Computed values

Q: What does r2SCAN on r2SCAN+rVV10 geometries give for the 180° domain wall on (10-10) in wurtzite Al0.833Mg0.083Hf0.083N (the zigzag inversion boundary IDB*, one random arrangement of 216 sites) (remark: not checked against measurements; the path didn't fully converge)?
A: The mean domain-wall motion barrier (rigid planar wall, one step) is 357 mJ/m².